According to rev-vdW-DF2, a bilayer of α-In2Se3-type Al2Se3 (fourfold side down) in AbBcA CaAbC stacking (sites labeled bottom to top, uppercase for anions and lowercase for cations) (remark: not checked against measurements; rough, as the gap is nearly or fully closed; sensitive to the choice of valence shells) has an energy relative to AbBcA BcCaB stacking of 6.56 meV per unit cell and an interlayer spacing between the facing atomic planes of 3.286 Å.